Calculated properties

With r2SCAN, we obtain for TiSiO$_{4}$ in Cmmm, no. 65 (in the SnSiO$_{4}$ lattice) a calculated band gap of 1.38 eV.
Experimentally, CdS (P63mc) has a band gap of 2.42 eV (hexagonal). Calculations on wurtzite CdS with HSE06 yield a calculated band gap of 1.94 eV.
Calculations on WN$_{2}$ in P6$_{3}$/mmc, no. 194 (+2.4% uniaxial deformation along [0001], cell otherwise fixed) with PBE0@PBE yield a calculated band gap of 2.32 eV.
As measured, WS2 (2H, P63/mmc) at ambient pressure has a band gap of 1.35 eV (bulk). With r²SCAN+rVV10, we obtain for WS$_{2}$ in P6$_{3}$/mmc, no. 194 (3 GPa) a calculated band gap of 0.89 eV.
In the lab, unstrained CsBr (CsCl type, Pm-3m) shows a band gap of 7.3 eV (mostly low-temperature values). Calculations on B2 CsBr (+1.2% biaxial strain parallel to (110)) with GW (G0W0@PBE) yield a calculated band gap of 6.84 eV.
Measurements on MgTe (β, wurtzite, P63mc) at ambient pressure find a band gap of 3.49 eV (direct). Calculations on wurtzite MgTe (3 GPa) with HSE06 yield a calculated band gap of 3.50 eV.
With PBEsol, we obtain for a freestanding sheet of CdBr$_{2}$ (+1.5% in-plane biaxial strain) a calculated band gap of 3.30 eV.
Calculations on a sheet of GeBi2S2Te2 (+3.2% uniaxial strain in its plane, at right angles to a shortest lattice vector, other dimensions held) with HSE06 yield a calculated band gap of 1.16 eV.
With PBE, we obtain for MoReS4 in P-3m1 (at 6 GPa) a calculated band gap of 0.00 eV.
In the lab, BiOCl (P4/nmm) shows a band gap of 3.2 eV (approximate value). With HSE06@PBE, we obtain for tetragonal BiOCl in P4/nmm (remark: doubtful: the step to a band edge, which was taken from another method's bands, may not hold here) a calculated band gap of 3.61 eV.
Calculations on In2GaAl2As5 in R3m with PBE+D3(BJ) yield a calculated band gap of 0.16 eV.
With PBEsol, we obtain for Sn$_{2}$CSiO$_{8}$ in Cmmm, no. 65 (remark: doubtful: the gap is so narrow that the bands may be crossed or inverted) a calculated band gap of 0.10 eV.